* the gas-phase ion-pair formation e⁻ + SiHCl2Br → SiHClBr⁺ + Cl⁻ + e⁻: ωB97M-V//ωB97X-D3(BJ) (remark: not checked against measurements) thermochemical threshold at 0 K 8.76 eV
* a-In–Ga–Zn–O with cation ratio In:Ga:Zn = 1:3:2, O atom (bonded to 1 In, 1 Ga and 2 Zn; 2.92 Å from the defect) at interstitial H (charge -1; as H on metal; nearest metals Zn at 1.7 Å, In at 1.8 Å, Ga at 2.8 Å, In at 3.2 Å and Zn at 3.2 Å): LAK on r2SCAN geometries (remark: such values missed their lab check; a learned potential made the glass; the structure isn't a minimum in HSE06; usually not the lowest form at this charge) ¹⁷O quadrupolar coupling constant C_Q -3.40 MHz
* NO adsorbed on bare Ni(111), coverage 1.20 per nm², intact: r2SCAN+rVV10 min. d(N–Ni), adsorbate N to surface Ni 1.85 Å, maximum adsorption-induced N–O bond length change 0.058 Å
* H2O adsorbed on the clean Cu(111) surface, non-dissociative adsorption, θ = 1.14 nm⁻²: r2SCAN+rVV10 deformation energy of the substrate 0.03 eV, adsorbate preparation energy 0.00 eV, interaction energy of the strained adsorbate and surface in the distortion/interaction analysis -0.46 eV, nonlocal dispersion component of E_ads -0.13 eV, change in zero-point vibrational energy on adsorption 0.06 eV, highest harmonic wavenumber of the adsorbate 3800 cm^-1
* amorphous InGaZnO4, In atom (neighbours O at 2.06, 2.08, 2.15 and 2.27 Å; nearest metal Ga at 3.08 Å; 1.99 Å from the defect) with the most spin in its sphere at an O vacancy (charge +1; the missing O was bonded to 2 In, 1 Ga and 1 Zn; nearest metals In at 2.0 Å, Zn at 2.2 Å, Ga at 2.3 Å, In at 2.8 Å and Zn at 3.2 Å): DFT-r2SCAN (remark: a learned potential made the glass; it may ionize in a larger cell; this form is never the stable one in HSE06) s-projected atomic spin population (PAW sphere) 0.098 electrons, atomic p spin population (PAW sphere) 0.065 electrons, d-projected spin population within the atomic PAW sphere 0.005 electrons
* dissociation step *Al(CH2CHCH2)I → *AlI + *CH2CHCH2 on the (110) facet of NiAl terminated by both Al and Ni: optB88-vdW//rev-vdW-DF2 (remark: the same calculation in rev-vdW-DF2 missed its lab check; the saddle has no imaginary mode on a rigid slab) reaction barrier measured from the adsorbed reactant 0.55 eV
* anatase TiO2 with 2 Y for Ti and 1 O vacancy in 8 formula units, lowest arrangement found, stress-free, space group P1, the ideal anatase cell's axes a ≤ b, single domain at 0 K and fixed strain: DFT (LDA) (remark: the same calculation in r2SCAN+rVV10 missed its lab check; the anatase cell is probably only metastable; the anatase cell is partly reconstructed) Tr(ε_static)/3 20.3, static ε_r (E ∥ a) 16.5, b-axis static dielectric constant 24.1, total (ionic + electronic) dielectric constant in the c direction 20.1
* reaction Mo((CH3)3CN)2* + O* → Mo(CH3C(CH2)(CH3)N)((CH3)3CN)* + OH* on Mo(321): rev-vdW-DF2 (remark: this method puts whole depositions too far uphill) energy of reaction with all species adsorbed separately -0.23 eV
* O_i defect in amorphous In-Ga oxide, cation ratio In:Ga = 1:1, at a site where it rests at charge 0 as a peroxide ion, with O bonded to Ga at 1.89 Å, In at 2.21 Å, and O bonded to In at 2.15 Å, Ga at 2.27 Å, In at 2.37 Å: HISS (remark: a learned potential made the glass; not checked against measurements, and a related check on crystals missed; one site in one model) transition level ε(0/2−) measured down from the CBM 1.33 eV, transition level ε(0/2−) measured from the VBM 2.21 eV
* a shorted capacitor of wurtzite Al0.67Sc0.33N (0001) between Pt(111) electrodes, 8 cation planes thick, ordered alloy with zigzag chains of the rarer cation, fcc Pt strained to fit the film, abrupt single-domain model, with Al in place of all the outermost cations at its top interface, at the top electrode: r2SCAN+rVV10 (remark: this method missed its lab check; includes any change in the interface's bonding) electron barrier change ΔΦ_n upon polarization switching (away from the electrode minus toward it) 0.04 eV, n-type Schottky barrier shift for P away from the electrode relative to P toward it, rescaled to a thick ferroelectric layer 0.04 eV, eff. screening length 0.002 Å
* gas-phase dissociative ionization e⁻ + HfCl3(OEt) → HfCl3⁺ + OEt + 2 e⁻: PBE0-D3(BJ)//ωB97X-D3(BJ) (remark: not checked against measurements; a structure keeps a stray imaginary mode) thermochemical threshold at 0 K 12.93 eV
* ZnO (P6_3mc), (0001) I2 intrinsic stacking fault, free-hole density of 10×10²⁰ /cm³: HSE06 on r2SCAN geometries (remark: not checked against measurements; the cell has little or no gap) fault energy per unit area 80.3 mJ/m²